Simulation summary

According to LAK with a full core hole on r2SCAN geometries, an O atom (neighbours Ga at 1.92 Å (which has 4 O), Zn at 1.97 Å (4 O), In at 2.13 Å (5 O), Zn at 2.25 Å (5 O); 2.48 Å from the defect) at an O vacancy (charge 0; the missing O was bonded to 3 In and 1 Ga; nearest metals Ga at 1.8 Å, In at 2.0 Å, In at 2.3 Å, In at 2.6 Å and Ga at 3.6 Å) in amorphous InGaZnO4 (1 eV broadening, energy scale calibrated to ZnO's measured peak) (remark: not checked against measurements; a learned potential made the glass; it may ionize in a larger cell) has an O K-edge XAS peak cross-section (1st of 2 peaks) of 1.01 Mb and a X-ray absorption cross-section σ at the 2nd of 2 O K-edge peaks of 0.53 Mb.